Simulation summary

1. MoP (molybdenum phosphide) (space group P-6m2), freestanding 0.8 nm (0001) film, 5-atomic-layer slab, Mo termination on both surfaces, ordered O overlayer adsorbed on the upper one at a coverage of 5.5 atoms/nm², 300 K, current ∥ [1-100]: RPBE on rescaled r²SCAN geometries (remark: not checked against measurements; for the clean film: functionals differ widely on its moments) ballistic conductance normalised by that of the bare film for the same transport direction 0.645
2. Ir (space group Fm-3m), free-standing 1.09 nm thick (110) film, 8 atomic layers, with 9.5 H atoms/nm² adsorbed in an ordered layer on the top face, 300 K, current along [001]: PBEsol on rescaled r²SCAN geometries (remark: not checked against measurements; for the clean film: a lower magnetic state may have been missed; for the clean film: functionals differ widely on its moments) ballistic conductance normalised by that of the bare film for the same transport direction 0.756
3. TiSi2 (titanium silicide) (space group Fddd), freestanding 1.07 nm (001) film, a < b < c setting, 5 atomic layers thick, ordered O adlayer on the top surface at 5.1 atoms/nm², T = 300 K, transport along [100]: PBEsol on rescaled r²SCAN geometries (remark: not checked against measurements; for the clean film: functionals differ widely on its moments) ballistic conductance normalised by that of the bare film for the same transport direction 0.951